Simulation summary

| crystal | symmetry | method | result |
|---|---|---|---|
| PaUAs4 | P4mm | DFT (r2SCAN) | average Bader volume of Pa 19.8 Å3; average Bader volume of U 20.1 Å3; average Bader volume of As 23.0 Å3 |
| MgVO(PO4) | P-1 | r²SCAN+U | average Bader volume of Mg 5.0 Å3; average Bader volume of V 8.2 Å3; average Bader volume of P 2.8 Å3; average Bader volume of O 14.6 Å3 |
| Sr2Ag4Sn3Ge | P-4m2 | DFT (r2SCAN) | average Bader volume of Sr 20.7 Å3; average Bader volume of Ag 24.2 Å3; average Bader volume of Sn 28.1 Å3; average Bader volume of Ge 24.6 Å3 |
| TiTaIrPt | I-4m2 | DFT (r2SCAN) | average Bader volume of Ti 9.3 Å3; average Bader volume of Ta 13.4 Å3; average Bader volume of Ir 19.9 Å3; average Bader volume of Pt 19.4 Å3 |
| Mo2Pd3Pt2 | C2/m | DFT (r2SCAN) | average Bader volume of Mo 13.2 Å3; average Bader volume of Pd 14.8 Å3; average Bader volume of Pt 17.3 Å3 |
| RbKHg2As2 | P-3m1 | r²SCAN+rVV10 | average Bader volume of Rb 28.6 Å3; average Bader volume of K 21.4 Å3; average Bader volume of Hg 31.3 Å3; average Bader volume of As 34.1 Å3 |
| C10H9BrO5 | P-1 | r²SCAN+rVV10 | average Bader volume of C 8.2 Å3; average Bader volume of H 5.9 Å3; average Bader volume of O 14.4 Å3; average Bader volume of Br 31.5 Å3 |
| CoRhIO6 | P-31c | DFT (r2SCAN) | average Bader volume of Co 9.4 Å3; average Bader volume of Rh 11.5 Å3; average Bader volume of I 9.1 Å3; average Bader volume of O 11.5 Å3 |
| Sc2Co3Ni | R-3m | DFT (r2SCAN) | average Bader volume of Sc 10.7 Å3; average Bader volume of Co 15.0 Å3; average Bader volume of Ni 15.6 Å3 |
| NpCr2Si2 | I4/mmm | DFT (r2SCAN) | average Bader volume of Np 20.7 Å3; average Bader volume of Cr 12.9 Å3; average Bader volume of Si 19.1 Å3 |
| MgRh3(SO4)6 | R3 | DFT (r2SCAN) | average Bader volume of Mg 4.6 Å3; average Bader volume of Rh 11.6 Å3; average Bader volume of S 3.5 Å3; average Bader volume of O 14.5 Å3 |
| Pt2Cu3 | R-3m | DFT (r2SCAN) | average Bader volume of Pt 16.2 Å3; average Bader volume of Cu 11.3 Å3 |
| Hg3Ta2(SO4)F10 | Fdd2 | r²SCAN+rVV10 | average Bader volume of Hg 25.8 Å3; average Bader volume of Ta 8.7 Å3; average Bader volume of S 3.4 Å3; average Bader volume of O 15.0 Å3; average Bader volume of F 15.3 Å3 |
| RbIn3S5 | P2/m | r²SCAN+rVV10 | average Bader volume of Rb 27.9 Å3; average Bader volume of In 16.0 Å3; average Bader volume of S 29.0 Å3 |
| Sc3TeSe2 | Immm | DFT (r2SCAN) | average Bader volume of Sc 12.0 Å3; average Bader volume of Te 36.2 Å3; average Bader volume of Se 30.2 Å3 |
| Na3TlBi2Se6 | C2/m | r²SCAN+rVV10 | average Bader volume of Na 9.7 Å3; average Bader volume of Tl 21.4 Å3; average Bader volume of Bi 23.2 Å3; average Bader volume of Se 35.7 Å3 |